First-principles data

With HISS, we obtain for bromine incorporated on the iodine sublattice (3-fold site) in monoclinic AmI2 (space group P21/c) (1 of 16 replaced) a total spin magnetic moment of the cell of 56 Bohr magnetons and a largest on-site spin moment of 6.738 Bohr magnetons.

Calculations on Br substituting for O (site 1 of 4) in Sr4Ti3O10 (space group I4/mmm) (5% Br) with HSE06 yield a calculated HOMO-LUMO energy gap ΔEHL of 0.000 eV.

Calculations on the (10-10) surface of CoPtCu4 (space group P-3m1) (6.7 Å film) with optPBE-vdW yield a work function Φ of 4.9 eV.

Calculations on neutral carbon in an interstitial position in tetragonal SrMoNiP2 (space group I-4m2) (pure-element reservoirs, 25-atom supercell) with PET-OMat-S (machine-learned potential) yield an E_form of 1.2 eV.

Calculations on a neutral selenium vacancy defect (site 2 of 4) in a sheet of Nb3ReSe8 (36-site supercell) with r2SCAN (remark: doubtful: the result may have an error that comes from the set-up or the analysis) yield a work function Φ of 5.4 eV.

In the lab, V5Si3 (I4/mcm) shows a formation enthalpy of -395 kJ/mol. With HSE06, we obtain for tetragonal V5Si3 (remark: doubtful: it includes the strain energy of another functional's geometry) a formation energy from the elements of -0.7 eV atom⁻¹.

Calculations on Sc2Ru3In (space group Cmmm) with PET-OMAD-S (machine-learned potential) yield a volume of 16 Å³ per atom.

Calculations on the (11-20) face of rhombohedral CaYSeS (space group R3m) (7.9 Å thick) with HISS yield a calculated band gap Eg of 0.0 eV.